DFT results

crystal & space group & functional & result \\
\hline
Zr2TiZnN & P4/mmm & r2SCAN & Re ε_r at 633 nm wavelength 5.1; dielectric loss factor ε″ at 633 nm wavelength 21 \\
NbAtCl3 & Immm & r²SCAN+rVV10 & average Nb Bader charge 1.86 e; average At Bader charge -0.14 e; average Cl Bader charge -0.57 e \\
Mg11Ir2 & I-43m & r2SCAN & formation energy from the elements -0.24 eV atom⁻¹ \\
La3Ag4Zn4 & Immm & r2SCAN & average La Bader charge 1.38 e; average Ag Bader charge -0.62 e; average Zn Bader charge -0.41 e \\